Within DFT-r2SCAN, the (111) intrinsic stacking fault in gold (Au) [Fm$\bar{3}$m, cubic] (under 3% compressive strain along the plane's normal, counting the work against that constant stress) (remark: rough) is found to have an expansion normal to the fault plane of 0.05 Å.

Within RPBE on r2SCAN geometries, an extra Ag atom in amorphous Cu50Zr50 (relaxed from the largest voids, mean over sites) (remark: the same calculation in r2SCAN missed its lab check; a learned potential made the glass; other atoms move most in some hops; single hops understate the barrier to diffusion) is found to have a minimum migration energy for one hop of 0.89 eV.

Within DFT (LDA), w-AlN:Y with Y at 33.3% of cation sites ((0001) film at -2% biaxial strain, one quasi-random Al32Y16N48 cell) (remark: the same calculation in r2SCAN+rVV10 missed its lab check) is found to have a basal-plane high-frequency permittivity ε$_{∞}$,11, 3 ∥ c of 5.65 and an ε$_{∞}$ parallel to c of 5.72.

Zr(NMe2)4 adsorbed on bare β-Ga2O3(010) (coverage 0.73 per nm², intact) was studied in RPBE-D3//r2SCAN+rVV10 (remark: not checked against measurements; partly dissociated, with a bond stretched by over 18%; the surface is metastable, as it has a lower form; a bond of the surface opens), where its adsorption energy E$_{ads}$ (negative = exothermic) equals -4.55 eV.

Within r2SCAN on r2SCAN+rVV10 geometries, the reaction Si-C + HF → Si-F + H-C of one molecule with one Si-C bond in amorphous hydrogenated silicon carbonitride (a-SiCN:H) containing 39 at.% hydrogen (Si$_{36}$N$_{22}$C$_{28}$H$_{54}$ model) (at the bond with the lowest transition state found) (remark: barely checked against measurements; the glass is a bond-switching model; probably about 0.2 eV too low, to judge by coupled cluster on molecules) is found to have an E$_{a}$ (from the molecule's lowest state next to the bond) of 0.57 eV.

dissociation of adsorbed cyclo[C(CHC)CCHCHCH] into cyclo[C(CHC)CCCHCH]* and H* on Ru(0001) was studied in harmonic transition-state theory on r2SCAN+rVV10//rev-vdW-DF2 (remark: the same calculation in rev-vdW-DF2 missed its lab check on barriers), where its log10(k$_{1}$/s⁻¹), forward step, T = 200 °C equals 7.8, its log10(k$_{1}$/s⁻¹), forward step, T = 300 °C equals 8.7, its log10(k$_{1}$/s⁻¹), forward step, T = 400 °C equals 9.3 and its log10 of the reverse reaction rate per site in s⁻¹ at unit coverages and 300 °C equals 7.4.

YNiIn [P-62m] (r2SCAN structure) was studied in r2SCAN + spin-orbit coupling + Boltzmann transport with a constant mean free path (remark: the same calculation in r2SCAN missed its lab check; so anisotropic that a polycrystal's value can lie far from the mean), where its ordinary R$_{H}$ (B ∥ a, B → 0, 295 K) equals 0.952 ×10⁻¹⁰ m³/C, its ordinary Hall resistivity per unit field ρ$_{H}$/B at 295 K for weak B along c (negative for electron-like conduction) equals 4.99 ×10⁻¹⁰ m³/C and its directional mean of the ordinary Hall coefficient for ω$_{cτ}$ ≪ 1 at 295 K (R$_{H}$ < 0 for electrons) equals 2.30 ×10⁻¹⁰ m³/C.

the gas-phase abstraction pathway from SiH$_{4}$ + Cl to SiH$_{3}$ + HCl was studied in collision theory for hard spheres 5 Å across (remark: not checked against measurements; no saddle was found, and the real rate may be far lower), where its base-10 logarithm of an upper limit to the limiting high-pressure rate constant k$_{∞}$ in cm³ molecule⁻¹ s⁻¹ at 100 °C equals -9.3, its base-10 logarithm of an upper limit to the limiting high-pressure rate constant k$_{∞}$ in cm³ molecule⁻¹ s⁻¹ at 200 °C equals -9.2, its base-10 logarithm of an upper limit to the limiting high-pressure rate constant k$_{∞}$ in cm³ molecule⁻¹ s⁻¹ at 300 °C equals -9.2 and its base-10 logarithm of an upper limit to the limiting high-pressure rate constant k$_{∞}$ in cm³ molecule⁻¹ s⁻¹ at 400 °C equals -9.1.

Within scalar-relativistic PBE0, an isolated pair of neutral Ne and Ru atoms (lowest electronic state found, relative to the separate atoms) (remark: not checked against measurements) is found to have a two-body interaction energy at 1.8 Å separation of 2.696 eV, a two-body interaction energy at 2 Å separation of 1.276 eV, a two-body interaction energy at 2.2 Å separation of 0.643 eV, a two-body interaction energy at 2.4 Å separation of 0.339 eV, a two-body interaction energy at 2.6 Å separation of 0.183 eV and a two-body interaction energy at 2.8 Å separation of 0.098 eV.

An O atom (neighbours Zn at 1.88 Å (which has 4 O), Zn at 1.93 Å (4 O), In at 2.01 Å (5 O); 2.99 Å from the defect) at an O vacancy holding one H (charge +1; as H on metal; the missing O was bonded to 2 In and 2 Zn; nearest metals In at 2.2 Å, Zn at 2.3 Å, Zn at 3.2 Å, In at 3.3 Å and Ga at 3.5 Å) in InGaZnO$_{4}$ in a low-density amorphous state at 5.24 g/cm³ was studied in HSE06 ΔSCF on r2SCAN geometries (remark: not checked against measurements; a learned potential made the glass; includes a lasting rearrangement of the glass; without the cell's charged background, about 0.2 eV higher per unit of positive charge), where its O 1s core-level shift (CLS) from the mean O binding energy in the pristine film equals -0.66 eV.

w-GaN:Sc with Sc at 50% of cation sites ((0001) film at -2% biaxial strain, one quasi-random Ga24Sc24N48 cell, single domain) was studied in DFT (LDA) (remark: not checked against measurements), where its piezoelectric modulus e$_{33}$ equals 2.00 C/m², its piezoelectric modulus e$_{31}$ equals -0.66 C/m², its piezoelectric modulus e$_{15}$ equals -0.31 C/m² and its piezoelectric stress constant e$_{31}$,f of a clamped thin film equals -2.13 C/m².

Within DD-PBE0 on HSE06 geometries, interstitial Li in monoclinic HfO2 [P21/c] (charge 0, spin 1/2, about C1 symmetry, nucleus: Hf with 7 O at 2.05 to 2.23 Å, 3.3 Å from the atom with the most spin) (remark: this charge is never the stable one) is found to have a local spin population from Voronoi analysis of 0.031 electrons.

a free pair of neutral sodium and arsenic atoms (lowest electronic state found, spin-unrestricted) was studied in scalar-relativistic r2SCAN, where its expectation value of the total spin-squared operator S² at r = 1.1 Å equals 0.00, its expectation value of the total spin-squared operator S² at r = 1.2 Å equals 0.00, its expectation value of the total spin-squared operator S² at r = 1.3 Å equals 0.00, its expectation value of the total spin-squared operator S² at r = 1.4 Å equals 0.00, its expectation value of the total spin-squared operator S² at r = 1.5 Å equals 0.00 and its expectation value of the total spin-squared operator S² at r = 1.6 Å equals 2.01.

An In atom (neighbours O at 2.05, 2.12, 2.13, 2.17 and 2.29 Å; nearest metal Ga at 3.06 Å; 5.7 Å from the defect) at an O vacancy (charge +1; the missing O was bonded to 2 Ga and 2 Zn; nearest metals Zn at 1.4 Å, Ga at 1.8 Å, Zn at 2.3 Å, Ga at 2.3 Å and Ga at 3.4 Å) in amorphous In-Ga-Zn-O (In:Ga:Zn = 1:3:2) was studied in LAK on r2SCAN geometries (remark: not checked against measurements; a learned potential made the glass; the isotropic part lacks core polarization; this form is never the stable one in HSE06), where its isotropic hyperfine constant A$_{iso}$ of ¹¹⁵In equals 29.0 MHz, its weakest principal hyperfine coupling to the indium-115 nucleus equals 28.8 MHz, its second-strongest principal hyperfine coupling to the indium-115 nucleus equals 29.0 MHz and its ¹¹⁵In hyperfine coupling tensor principal component (largest in magnitude) equals 29.4 MHz.

the gas-phase reaction Cu(OEt) → Cu(OH) + C2H4 was studied in transition-state theory on PBE0-D3(BJ) (remark: not checked against measurements), where its log10[k∞(200 °C)/s⁻¹] equals -9.7, its log10[k∞(300 °C)/s⁻¹] equals -5.7 and its log10[k∞(400 °C)/s⁻¹] equals -2.9.

Os on Al's site in OsAl [Pm-3m] was studied in RPBE + dilute-defect thermodynamics (remark: not checked against measurements; uses lower magnetic states in which it wasn't relaxed), where its apparent activation energy of defect formation at 300 °C in the perfectly stoichiometric compound equals 1.03 eV, its apparent defect formation energy at 300 °C, 0.2 at.% excess Al equals 2.05 eV and its apparent defect formation energy at 300 °C, 0.2 at.% excess Os equals 0.00 eV.